1. amorphous InGaZnO4, O atom (bonded to 1 Ga and 2 Zn; to 1 In, 1 Ga and 2 Zn without the defect; 3.21 Å from the defect) at an O vacancy holding one H (charge -1; as H on metal; the missing O was bonded to 3 In and 1 Zn; nearest metals Zn at 1.5 Å, Zn at 1.7 Å, Zn at 1.8 Å, Zn at 2.4 Å and Zn at 3.2 Å): DFT-r2SCAN (remark: such values missed their lab check; a learned potential made the glass; metals trap two of the electrons, and in HSE06 such forms are almost never as stable as charge +1; includes a lasting rearrangement of the glass) ¹⁷O quadrupole coupling C_Q (eQV_zz/h) -4.06 MHz, asymmetry parameter of the nuclear quadrupole interaction 0.62
2. bare Mo(110) surface, reaction Mo(C6H6)2 → C12H11Mo* + H* (by C-H scission) at a full inhibitor layer of (dimethylamino)trimethylsilane (bound by SiMe3(NMe2) → SiC5H14N* + ½ H2; 2.0 per nm²), less one molecule per cell,, 10 Pa gas pressure, 1.54 nm² cell: transition-state theory on rev-vdW-DF2//r²SCAN+rVV10 (remark: not checked against measurements; with estimated vibrations) activation energy of the reaction from the adsorbed state, from the local Arrhenius slope at 250 °C 0.11 eV, log10 of the forward rate constant from the adsorbed state (s⁻¹) at 250 °C 12.0, log10(k_rev/s⁻¹) at 250 °C 7.7
3. hydroxylated monoclinic HfO2(-111), with 2.3 terminal OH and 2.3 bridging OH per nm², surface Hf atom (bonded to 6 O, and to N of the adsorbate; 1.5 Å below the adsorbate-free surface's top heavy atom) beside intact adsorbed SiMe3(NHSiMe3), coverage 0.76 per nm²: r²SCAN+rVV10 d_min(Hf–O) 2.06 angstrom, d_max(Hf–O) 2.20 angstrom, d(Hf–N_ads) 2.46 angstrom
4. Rh (Fm-3m), H migration by the interstitial mechanism, no tunneling: RPBE + harmonic transition-state theory on rescaled r²SCAN geometries and vibrations (remark: the same calculation in r2SCAN missed its lab check on activation energies) log₁₀ D (D in m²/s) at 100 °C -12.4, log₁₀ D (D in m²/s) at 400 °C -9.7, log₁₀ D (D in m²/s) at 800 °C -8.5, effective activation energy of diffusivity, −kB d(ln D)/d(1/T), at 400 °C 0.44 eV, log10 D0 (D0 in m²/s, T = 400 °C) -6.4